When tetragonal ZnIr₂Hf₃ [No. 123] is calculated with r²SCAN, the volume-normalised absorption cross-section of a small spherical particle in water over 400–700 nm is 17 μm²/μm³ and the volume-normalised absorption cross-section of a small spherical particle in water over 700–1350 nm is 5.0 μm²/μm³.